Computed values

compound	space group	functional	result
rhombohedral manganese aluminum (MnAl)	#166	r2SCAN meta-GGA	shortest Mn–Mn distance 2.53 Å; nearest-neighbour Mn–Al distance 2.57 Å
Sc8IrIn2	Immm	r2SCAN meta-GGA	nearest-neighbour Sc–Ir distance 2.59 Å; nearest-neighbour Sc–In distance 3.09 Å; shortest Sc–Sc distance 3.14 Å
cubic In1 Sr12 Zn6	#204	r2SCAN meta-GGA	shortest Zn–Zn distance 2.53 Å; nearest-neighbour Sr–Zn distance 3.24 Å; nearest-neighbour Sr–In distance 3.90 Å
orthorhombic Ag2 Rb1 S4 V1	#40	r²SCAN+rVV10	nearest-neighbour V–S distance 2.14 Å; nearest-neighbour Ag–S distance 2.46 Å; nearest-neighbour Rb–S distance 3.34 Å